Computed values

## Si2N2O (space group Cmc21), Mn on Si's site, charge -2, spin 5/2, about C1 symmetry, nucleus: Mn with 1 O at 1.92 Å and 3 N at 1.99 to 2.02 Å, part of the defect and with the most spin
HSE06 results
remark: transition-metal guests' couplings missed their lab check; the orbital term is left out, and may be large
principal value of A(⁵⁵Mn) with the smallest absolute value: -117 MHz
⁵⁵Mn principal hyperfine coupling constant of intermediate magnitude: -120 MHz
largest-magnitude principal value of the ⁵⁵Mn hyperfine tensor: -120 MHz
core-polarisation part of the ⁵⁵Mn Fermi contact term: -225 MHz